Calculated properties

H3PO4-mediated Si–N bond cleavage in the Si(NH2)2(OH)-NHSiH3 cluster model of SiN_x in water, 3 extra explicit H2O, [etchant] = 1 M, associative pathway | PBE0-D3(BJ)/SMD//B3LYP-D4 (remark: this method missed its lab check) | Gibbs free energy of the reactant complex relative to the separated reactants at 25 °C -23.5 kJ/mol | Gibbs free energy of the first transition state (Si-O bond formation and 3 H transfers) relative to the separated reactants at 25 °C -1.6 kJ/mol | ΔG for forming the first intermediate, an adduct, from the separate reactants at 25 °C -45.3 kJ/mol | free energy of the hydrogen-transfer transition state TS2 with respect to the isolated reactants at 25 °C -14.1 kJ/mol | Gibbs energy ΔG of the 2nd intermediate (addition complex) relative to the infinitely separated reactants at 25 °C -45.6 kJ/mol | G_rel of the 3rd TS (Si-N bond-breaking step, T = 25 °C, zero at isolated reactants) -29.3 kJ/mol
lone iron adatom on suspended monolayer 1H-MoS2 with one oxygen dopant replacing an S atom of the upper face | RPBE on r²SCAN+rVV10 geometries (remark: not checked against measurements) | E_b(top→bottom) through the sheet, referenced to the landing site 2.87 eV | penetration barrier from below, relative to the landing site 3.10 eV
aqueous-phase Si–O bond scission by HF + H3O⁺ in the SiO2 model cluster Si(OSiH3)2F-OSiH3, reactants plus 3 explicit H2O, preformed etchant complex conc. 1 M, associative mechanism | PBE0-D3(BJ)/SMD//B3LYP-D4 (remark: this method missed its lab check; the change with temperature is unreliable) | base-10 logarithm of the per-bond Eyring rate in s⁻¹ at 80 °C and a pre-associated etchant concentration of 1 mol L⁻¹ 0.5
methylated amorphous SiO2 with 2.8 Si-CH3/nm² and 1.4 OH/nm² (model of SiOCH), inhibitor layer of butyltrihydroxysilane (bound by Si(nBu)(OH)3 → SiC4H11O3* + H*, opening a bond of the surface), supercell area 1.45 nm², surface density 0.7 molecules per nm² | r²SCAN+rVV10 (remark: one patch of a glass that a learned potential made; the slab may have a lower form) | slab HOMO energy vs. vacuum -7.23 eV | lowest unoccupied eigenvalue of the slab, aligned to the vacuum level -1.30 eV
gas-phase DEA reaction FeBr(CO) + e⁻ → Fe(CO)⁻ + Br | PBE0-D3(BJ)//ωB97X-D3(BJ) (remark: not checked against measurements) | thermochemical threshold at 0 K 3.45 eV
monoclinic zirconium(IV) oxide (P21/c, No. 14), S dopant on an O site, lowest-energy structure taken separately for each charge | HSEsol (remark: the supercell may bias an open shell's anisotropy; not checked against measurements) | change in formation energy per unit tensile biaxial strain in the (001) plane for charge state -1 with the Fermi level at the valence band maximum -294 meV/% | rate of change of formation energy with axial tensile strain, stress applied along [100] only, charge -1, electron chemical potential at the valence band maximum -54 meV/%
pair of neutral Ba and Ta atoms in vacuum, lowest electronic state found, classical scattering, repulsive part of the potential, vs. center-of-mass energy | scalar-relativistic LDA (remark: not checked against measurements) | transport cross section at 100 eV 5.72 Å² | transport cross section at 300 eV 3.72 Å² | transport cross section at 1000 eV 2.14 Å² | transport cross section at 3000 eV 1.21 Å²
gaseous SrF2, name: strontium difluoride | r²SCAN-D4//ωB97X-D3(BJ) (remark: not checked against measurements) | vertical ionisation energy (VIE) 10.49 eV | adiabatic ionisation energy 10.01 eV | EA_v 0.67 eV | adiabatic electron affinity 0.74 eV | anion vertical electron detachment energy (VEDE) 0.85 eV
polar o-HfO2 with 6.25% of the cations replaced by Si, Hf30Si2O64 SQS (one configuration), (111) film strained biaxially by +1%, collective polarization reversal with role reversal of polar and spacer layers | r2SCAN (remark: not checked against measurements) | polarisation switching barrier 11.3 meV per formula unit | energy of the switched state referenced to the as-built state, dopants staying on the same sites 0.0 meV per formula unit | spontaneous polarization P_s (half the switched charge along c) 33.5 μC cm⁻²
a single Bi adatom on Ru(0001), unreacted with the surface | RPBE (remark: the same calculation in r2SCAN+rVV10 missed its lab check) | single-atom adsorption strength relative to the gas-phase atom (higher = more strongly bound) 3.60 eV
amorphous Al2O3 on amorphous In3GaZn2O8, O vacancy with added 2 H (charge +2; 2.0 Å into the amorphous In3GaZn2O8 from the interface; nearest its centre are H at 1.2 Å, O at 1.2 Å and H at 1.3 Å) in a stack | PBEsol on HSE06 geometries (remark: atoms' shifts narrowly missed their lab check; one small model of the interface; includes a wider rearrangement of the stack; the passivant doesn't stay bonded at the defect) | initial-state O 1s BE with the defect minus that without it, for one atom 3.1 Å from the defect center 0.14 eV | initial-state In 3d BE with the defect minus that without it, for one atom 3.2 Å from the defect center 0.49 eV | initial-state O 1s BE with the defect minus that without it, for one atom 3.2 Å from the defect center 0.60 eV | initial-state In 3d BE with the defect minus that without it, for one atom 3.4 Å from the defect center 0.49 eV | initial-state O 1s BE with the defect minus that without it, for one atom 3.5 Å from the defect center 0.43 eV | initial-state In 3d BE with the defect minus that without it, for one atom 3.5 Å from the defect center 1.14 eV
AlIr (Pm-3m, No. 221), O_{i} migration, in 1 bar H2O + 1 bar H2, dilute limit assumed, compound phases excluded | r²SCAN+rVV10 + harmonic transition-state theory on rescaled r²SCAN geometries and vibrations (remark: not checked against measurements; the real crystal is probably full of vacancies, unlike this ideal one) | base-10 logarithm of the permeability in atoms per meter per second at 100 °C -27.4 | base-10 logarithm of the permeability in atoms per meter per second at 400 °C -6.1 | base-10 logarithm of the permeability in atoms per meter per second at 800 °C 3.9
adsorbed CC(O)CC(C)O on Mo(321) | RPBE//rev-vdW-DF2 (remark: the same calculation in rev-vdW-DF2 missed its lab check) | ΔE_f (vs. CH4(g), H2O(g), H2(g)) 6.86 eV
loss of one H atom from adsorbed CCHCHCHCHO to the Ni(111) surface, leaving CCHCHCHCO* and H* | RPBE//rev-vdW-DF2 (remark: not checked against measurements) | reaction energy for separately adsorbed reactants and products -0.30 eV
clean Si(001)-2×1, strained by −3.0% in its plane, reaction Bi (second layer) + Si (top layer) → Bi (top layer) + Si (second layer) (direct exchange between the top two layers; the two bonded atoms swap places directly, with no adatom or vacancy to help), 2.22 nm² cell | HSE06-D3(BJ)//r²SCAN+rVV10 (remark: not checked against measurements; its electronic state is in doubt) | activation barrier from an intermediate 0.64 eV | energy barrier of the reverse step 2.04 eV
bare (111) face of copper, SiH3(NSi2H6) adsorbed, surface cell area 0.88 nm² | transition-state theory on rev-vdW-DF2//r²SCAN+rVV10 (remark: this method missed its lab check on desorption) | Arrhenius activation energy for molecular desorption (250 °C) 0.64 eV | decadic logarithm of the molecular desorption rate constant in s⁻¹ at 150 °C 11.5 | decadic logarithm of the molecular desorption rate constant in s⁻¹ at 250 °C 13.0
gas-phase abstraction Ru(CH2CHCHCH2)(PhEt) + CH3 → Ru(cyclo[C(CH2CH2)CHCHCHCHCH])(CH2CHCHCH2) + CH4, PhEt: ethylbenzene | transition-state theory with Eckart tunneling on ωB97M-V//ωB97X-D3(BJ) (remark: not checked against measurements) | base-10 logarithm of the high-pressure-limit probability of reaction per collision at 100 °C -11.4 | base-10 logarithm of the high-pressure-limit probability of reaction per collision at 200 °C -10.2 | base-10 logarithm of the high-pressure-limit probability of reaction per collision at 300 °C -9.3 | base-10 logarithm of the high-pressure-limit probability of reaction per collision at 400 °C -8.6
pair of neutral Ca and Mn atoms in vacuum, ΔE = E_pair − ΣE_atom, lowest electronic state identified | scalar-relativistic r²SCAN (remark: not checked against measurements) | E_int at R = 1.8 Å 1.924 eV | E_int at R = 2 Å 1.016 eV | E_int at R = 2.2 Å 0.575 eV | E_int at R = 2.4 Å 0.261 eV | E_int at R = 2.6 Å -0.108 eV | E_int at R = 2.8 Å -0.263 eV
lead zirconate titanate 50/50 (R3m, No. 160), C dopant on an O site, Wyckoff 9b, neighbors Zr ×1, Ti ×1, Pb ×1, avg. distance 2.19 Å | r2SCAN | nearest-neighbour C–O distance, charge state +6 1.28 Å | off-centre displacement of the C atom at charge +6 2.14 Å | nearest-neighbour C–Ti distance, charge state -2 1.97 Å | off-centre displacement of the C atom at charge -2 0.08 Å
stepped (000-1) surface of 4H-SiC (bilayer step height), all other surface sites capped by H, reaction NH2* → NH2(g) (desorption of a radical) at a surface Si atom at a step's edge, neighbouring Si atom carrying H, lateral cell area 2.62 nm² | rev-vdW-DF2//r²SCAN+rVV10 (remark: not checked against measurements) | desorption energy (E_des) 4.47 eV
gallium mononitride (P63mc, No. 186), B4 structure, compression ∥ [10-10], uniaxial stress state | r2SCAN | shortest Ga–N bond length at peak stress among bonds present in the unstrained crystal 1.9 Å | longest Ga-N distance at maximum stress among pairs that are neighbours in the undeformed lattice 1.95 Å
[Ga(C2H2O2S)(H2O)4]⁺(aq), octahedral, singlet, ligand bound by 1 carboxyl O and 1 thiol S; ligand, in any protonation state: thioglycolate | B3LYP-D4/C-PCM with 12 explicit outer waters | mean coordination bond length ⟨Ga–O(carboxyl)⟩ 1.981 Å | mean bond length from Ga to the ligand's thiol S 2.350 Å | average Ga–OH₂ bond length 2.034 Å | number of hydrogen bonds accepted from the solute by outer-shell water molecules 8 | number of H-bonds accepted by the solute from the outer waters 4
α-aluminum(III) oxide (R-3c, No. 167), N-H pair (N_{O}–H_{i}), charge -1, spin 1/2, about C1 symmetry, nucleus: H with 2 Al at 1.93 to 1.96 Å and 6 O at 2.02 to 2.04 Å, part of the defect and with the most spin | HSE06 (remark: this charge is never the stable one) | ¹H HFC A_xx (principal value of smallest magnitude) 1409 MHz | median-magnitude eigenvalue of A(¹H) 1410 MHz | strongest principal component of the ¹H hyperfine interaction 1434 MHz
Mo/Ta2ON/Mo via interface, bcc (110) on both sides, with ≈10 Å of melt-quenched Ta2ON, mean of 3 small samples, listed from the bottom up, close-packed rows parallel | r2SCAN (remark: this method missed its lab check; a learned potential made the glass; the film is partly ordered) | rigid W_sep at the weakest rigid cut 4.18 J m-2 | W_sep (relaxed) at the weakest rigid cut 2.11 J m-2